Calculated properties

bare Mo(110) versus dried amorphous SiO2, with strained, exposed Si and 1.4 free OH per nm², initial uptake of Mo(CO)6 with no inhibitor, precursor pressure of 10 Pa by transition-state theory on rev-vdW-DF2//r²SCAN+rVV10 (no better than guessing on published processes) (remark: this method missed its lab check on sticking probabilities; first steps on ideal surfaces, not a film's selectivity; one patch of a glass that a learned potential made; the slab has a lower form; this approach missed its lab check on selectivity; uptake on Mo(110) may be too high) -> log10 of the uptake rate on Mo(110) over that on dried SiO2 (150 °C) 14.3, log10 of the uptake rate on Mo(110) over that on dried SiO2 (250 °C) 12.3, log10 of the uptake rate on Mo(110) over that on dried SiO2 (350 °C) 10.9